Computed values

Crystal; Symmetry; Case; Method; Remark; Result
tetragonal BaNi2SnSb; No. 129; (100) facet, 6.8 Å slab; r2SCAN+rVV10; -; work function Φ 3.5 eV
double perovskite MgLa2GeO6; -; substitutional Y impurity at the La site (Y_{La}), 1-in-8 replacement; PBEsol; -; substitutional energy 0.3 eV
Ta2Mo3S5Se5; P1; Sb substituting for Mo (next to 4 S and 2 Se), 1 in 6; HSE06; doubtful: it includes the strain energy of another functional's geometry; substitutional energy 4.4 eV
BaMgAg; I4/mmm; neutral Ba vacancy, 30-atom cell; r2SCAN; -; N(E) within ~0.4 eV of E_F 0.696 states/eV per atom
tetragonal Sr2Zr2Sb2OF2; No. 139; (100) facet, 6.5 Å slab; r2SCAN; -; "mean distance to the closest neighbouring atom 2.450 Å; height difference between the highest and lowest nuclei in the film 4.522 Å; shortest interatomic contact 2.126 Å"
Fe6GaSi; P4/mmm; Os substituting for Fe (site 2 of 3), 4.17% Os; r2SCAN; -; "N(E) within ~0.4 eV of E_F 0.725 states/eV per atom; near-E_F spin polarization -40.85 %; total spin magnetic moment of the cell 52.43 Bohr magnetons; largest local spin magnetic moment μ_spin 2.616 Bohr magnetons"
Hf4In2BN; P-3m1; -; PBEsol; without LO-TO splitting; ω_max(Γ) 598 1/cm
trigonal ordered BeHg0.5Zn0.5Te2; No. 156; (11-20) facet, 4.2 Å slab; r2SCAN; -; specific surface energy 0.2 J m-2
tetragonal FrAlGe; No. 129; -; PBEsol; -; ΔE_f -0.2 eV per atom
hexagonal SrTa4O11; No. 182; substitutional Zr impurity at the Ta site (Zr_{Ta}) (site 2 of 2), 1-in-8 replacement; HSE06; -; "computed width of the largest electronic gap close to E_F 2.898 eV; computed E_LUMO − E_HOMO 1.974 eV; total spin magnetic moment of the cell 1 Bohr magnetons; largest local spin magnetic moment μ_spin 0.444 Bohr magnetons"
Fe3RhPd2; Cmmm; (100) surface, 7.5 Å film; PBEsol; -; specific surface energy 2.3 J m-2
tetragonal ordered HgS0.25Se0.5Te0.25; No. 121; neutral vacancy on the S sublattice (V_{S}), 32 atoms per supercell; r2SCANh; -; "computed width of the largest electronic gap close to E_F 0.656 eV; computed E_LUMO − E_HOMO 0.656 eV"